First-principles data

m-zirconia, F(O)–V(Zr) center, net charge -3, at the O lattice position having 3 Zr atoms 2.05 to 2.16 Å away | DFT (r2SCAN) | Bader charge of O (one atom 3.2 Å from the defect's centre): -1.31 e | Bader charge of Zr (one atom 3.2 Å from the defect's centre): 2.63 e | Bader charge of O (one atom 3.3 Å from the defect's centre): -1.37 e | Bader charge of O (one atom 3.4 Å from the defect's centre): -1.36 e | Bader charge of Zr (one atom 3.4 Å from the defect's centre): 2.62 e | Bader charge of O (mean over 2 atoms 3.5 Å from the defect's centre): -1.29 e
(101)-oriented α-cristobalite SiO₂ with surface concentrations of 2.4 × 10¹⁴ OSi(CH3)3/cm² and 2.4 × 10¹⁴ OH/cm², O atom (in O4Ru; bonded to Ru, and to Si of the surface) of reacted RuO4 (turned into CH3O4Ru (with CH3 from the slab, on Si)), adsorption density 0.61 nm⁻² | r2SCAN on r2SCAN+rVV10 geometries (remark: one of several forms of this termination; other products may be lower) | Bader charge of O (ground state): -1.18 e | Bader charge of O (with the core hole, counting its charge): -0.75 e | adsorbate's gain of Bader electrons with the core hole (which overstates the charge transfer): 0.27